DFT results

crystal & case & method & remark & smallest of the three pseudocubic lattice parameters [Å] & length of the middle pseudocubic axis [Å] & longest pseudocubic lattice parameter [Å] \\
\hline
antipolar Pbca polymorph of ZrO$_{2}$ containing 6.25% yttrium in its cation sublattice and 3.12% chlorine in its anion sublattice & fully relaxed, single Zr$_{30}$Y$_{2}$O$_{62}$Cl$_{2}$ SQS & GGA-PBEsol & not checked against measurements & 5.072 & 5.113 & 5.290 \\
Y/P co-doped tetragonal Hf$_{0.5}$Zr$_{0.5}$O$_{2}$ (P42/nmc) with 6.25% Y and 6.25% P on the cation sites & fully relaxed, single Hf$_{14}$Zr$_{14}$Y$_{2}$P$_{2}$O$_{64}$ SQS & GGA-PBEsol & not checked against measurements; the tetragonal cell is distorted, and is tetragonal only on average & 5.071 & 5.102 & 5.178 \\